We ran DD-PBE0 on HSE06 geometries on the Ag_Al defect in aluminium nitride (AlN) (charge -1, spin 1/2, about C3v symmetry, nucleus: Al with 4 N at 1.84 to 1.91 Å, 4.97 Å from the atom with the most spin, mean of 3 alike) and found that its e²qQ/h of ²⁷Al is -3.43 MHz and its spin density integrated over the atom's Voronoi cell is 0.004 electrons.